Q: What does HSE06 on r2SCAN geometries give for an O atom (bonded to 2 In and 2 Zn; 3.50 Å from the defect) at interstitial H (charge +1; as a hydroxyl; nearest metals Zn at 2.4 Å, Zn at 2.5 Å, In at 2.7 Å, Ga at 3.5 Å and In at 3.6 Å) in amorphous InGaZnO4 of low density (5.24 g/cm³) (remark: such values missed their lab check; a learned potential made the glass)?
A: The nuclear quadrupole coupling constant C_Q of ¹⁷O is 1.88 MHz.